Calculated properties

Within HSE06, the (112̄0) surface of IrCo₄Ag₃ (P3m1) (4.0 Å thick) is found to have a density of states within about 0.2 eV of the Fermi level of 0.232 states/eV per atom and a largest spin moment on one atom of 2.262 μB. Within WC, the (100) surface of Rh₂Pt (I4/mmm) (6.8 Å thick) (remark: doubtful: it includes the strain energy of another functional's geometry) is found to have a surface energy of 2.7 J/m². Within PBEsol, the (100) surface of Fe₃Pt (I4/mmm) (3.7 Å thick) is found to have a mean distance to the nearest neighbour of 2.484 Å, a distance between the film's outermost nuclei of 2.044 Å and a shortest distance between two atoms of 2.435 Å. The neutral V_{W} defect (next to 6 Se) in ordered TaWS₀.₅Se₃.₅ (P3m1) (48-atom simulation cell, with respect to the elemental phases) was studied in r2SCAN+rVV10 (remark: doubtful: it includes the strain energy of another functional's geometry), where its formation energy equals 4.8 eV. The (010) surface of ordered Cs₀.₄Li₀.₆I (C2/m) (4.7 Å thick) was studied in LDA, where its electron affinity equals 1.7 eV. Within PET-OMat-S (machine-learned potential), the Pt_{Pd} defect in Ca₂PdCuP₂ (P6̄m2) (1 out of 4) is found to have a substitution energy of -0.3 eV. Ga7AlN6P2 (Pm) was studied in r²SCAN, where its calculated gap between filled and empty levels equals 0.000 eV. A 2D sheet of ordered HfSe₀.₅Te₁.₅ (Pm) (3-layer) was studied in HISS (remark: doubtful), where its ionization potential equals 5.2 eV. Ge₄Si₃ (Cm) was studied in HSE06, where its calculated widest gap near the Fermi level equals 1.042 eV and its calculated gap between filled and empty levels equals 1.042 eV. Mg₂RhGa (P6₃/mmc) was studied in LDA, where its density of states within about 0.4 eV of the Fermi level equals 0.517 states/eV per atom. NbIrIn (P6̄2m) was studied in PBEsol, where its formation energy equals -0.3 eV per atom. Within r2SCAN+rVV10+SOC, the Cd_{Ti} defect (next to 10 Pd and 4 Ti) in Ti₃Pd₅ (P4/mmm) (1 out of 12) is found to have a density of states within about 0.4 eV of the Fermi level of 0.737 states/eV per atom. SnPbCd₈Se₂Te₈ (Cmmm) was studied in PET-MAD-S 1.6 (machine-learned potential), where its transverse speed of sound in a polycrystal equals 1.858 km/s and its elastic Debye temperature equals 202.7 K. The Pb_{Ga} defect (site 2 of 3) in In₂Ga₃AlP₆ (Pm) (1 out of 6) was studied in r²SCAN, where its calculated gap between filled and empty levels equals 0.000 eV. The S_{Se} defect (site 2 of 3) in Pd₃NiSe₈ (C2/m) (1 out of 24) was studied in LDA, where its density of states within about 0.4 eV of the Fermi level equals 0.419 states/eV per atom. Within HSE06, the (101) surface of Hf₄SiP (P4/mcc) (6.0 Å thick) (remark: doubtful: it includes the strain energy of another functional's geometry) is found to have a surface energy of 2.2 J/m².